Simulation summary

Formula  Space group  Case  Functional  Result
YLiRb<sub>2</sub>I<sub>6</sub>  Fm-3m, No. 225  -  hybrid DFT (HSE06)  crystal density 3.998 g cm⁻³; ⟨d<sub>NN</sub>⟩ 3.227 angstrom; a-axis lattice constant 11.95 angstrom; mean Rb-site bond distance (CN = 12) 4.226 angstrom
SiGe<sub>3</sub>  R3m, No. 160  -1.5% biaxial strain in the (0001) plane  DFT-PBEsol  calculated E<sub>g</sub> 0.29 eV
Cl3F  Cmc21  -  HSE06+D3  first-shell Cl bond distance (max.) 1.968 angstrom
defect chalcopyrite Al<sub>2</sub>ZnTe<sub>4</sub>  -  -  DFT (r2SCAN)  lowest q = 0 optical phonon frequency ν<sub>opt</sub> (minus sign if imaginary) 64.20 1/cm; direction-averaged lattice contribution to the thermal conductivity at 300 K 6.358 W/m-K; lattice thermal conductivity perpendicular to the c axis at 300 K 6.109 W/m-K; lattice thermal conductivity κ<sub>L</sub> along c at 300 K 6.856 W/m-K; average lattice thermal conductivity of the isotopically pure crystal at 300 K 6.574 W/m-K
AlZn<sub>2</sub>PN<sub>4</sub>  I-4, No. 82  -  optB86b-vdW+U  electron effective mass m* 0.55 m0
SiSn  P6<sub>3</sub>mc, No. 186  -0.5% biaxial strain in the (0001) plane  DFT (r2SCAN)  lowest q = 0 optical phonon frequency ν<sub>opt</sub> (minus sign if imaginary) 37.40 1/cm
PbCoFeCr  F-43m, No. 216  -  DFT (r2SCAN)  ΔE<sub>f</sub> 0.61 eV/atom
ZnBeS<sub>2</sub>  I-42d, No. 122  -  PBEsol on HSE06 bands with spin–orbit coupling  spherically averaged electron mobility μ<sub>n</sub> (300 K) 187.3 cm2/V·s; μ<sub>n</sub> (⊥ c, T = 300 K) 222.8 cm2/V·s; c-axis component of the electron mobility tensor at 300 K 116.2 cm2/V·s; Tr(μ<sub>h</sub>)/3 at T = 300 K 52.10 cm2/V·s; hole mobility in the ab plane at 300 K 51.50 cm2/V·s; μ<sub>h</sub> along c at 300 K 53.29 cm2/V·s